DFT results

orthorhombic Bi1 Zr5 (Cmmm, No. 65) was studied in r²SCAN, where its ⟨V_Bader⟩(Zr) equals 21.5 Å³ and its ⟨V_Bader⟩(Bi) equals 32.6 Å³.

orthorhombic CmBS3 (Pna21, No. 33) was studied in r²SCAN, where its volume equals 20 Å3/atom.

Within r²SCAN, triclinic H1 O5 S1 Tl1 (P1, No. 1) is found to have a distance to the convex hull of 10 meV/atom, an E_coh per atom of 3.87 eV atom⁻¹, a mass per unit volume of 5.33 g/cm^3 and an E_form (SOC) of -1.160 eV atom⁻¹.

Within r2SCAN+rVV10, hexagonal Ce1 Cs1 S2 (P63/mmc, No. 194) is found to have a site-projected magnetic moment of Ce of 0.99 μB.

orthorhombic I3 Pb1 Tl1 (Cmcm, No. 63) was studied in r2SCAN shifted to the HSE06 gap + SOC, where its computed onset energy in excess of the band gap Eg equals 0.22 eV, its E_onset (direct absorption, α = 10/μm) equals 2.58 eV, its direct absorption coefficient at 589 nm equals 0.72 per μm and its η_max of an ideal 0.5 μm thick solar cell (direct transitions only) equals 18.2 %.

Within r²SCAN, orthorhombic Al8 Au5 Si2 Y2 (Cmmm, No. 65) is found to have an Y 4d PDOS at EF (states/eV/Y atom) of 0.71, an Au 5d PDOS at EF (states/eV/Au atom) of 0.061, an Al 3p PDOS at EF (states/eV/Al atom) of 0.32 and a Si 3p PDOS at EF (states/eV/Si atom) of 0.20.

cubic Ge1 I3 La3 (I4132, No. 214) was studied in HSE, where its computed bandgap energy equals 0.0 eV.

Cs2GeTe3O12 (R-3m) was studied in r²SCAN, where its volume equals 14 Å3/atom.

Within r²SCAN, cubic O2 Pu1 (Fm-3m, No. 225) is found to have a m*_DOS (electrons) of 21 m₀, a NC (300 K) of 2.4e+21 per cm³, an energy of the next same-spin conduction band above the lowest conduction band of 0.00 eV, an effective hole mass of 6.2 m₀, a density of states effective mass of holes of 15 m₀ and a valence-band effective DOS at room temperature of 1.4e+21 per cm³.

Within r2SCAN+rVV10, Cs3AcV2S8 (P-3m1) is found to have a nearest-neighbour V–S distance of 2.06 angstrom, a nearest-neighbour Ac–S distance of 2.91 angstrom and a nearest-neighbour Cs–S distance of 3.44 angstrom.

Sc2Ag3Sn3 (Pmmm) was studied in r²SCAN, where its L* value equals 82, its CIE 1976 a* coordinate equals 1, its b* equals 3 and its chroma C* equals 3.

triclinic Ca7 Cr2 Mn6 O23 Sr1 (P1, No. 1) was studied in r2SCAN+U, where its hole mass 2° off the a-axis equals 4.0 m₀ and its effective hole mass at 2 degrees from the direction perpendicular to the a–c plane equals 28 m₀.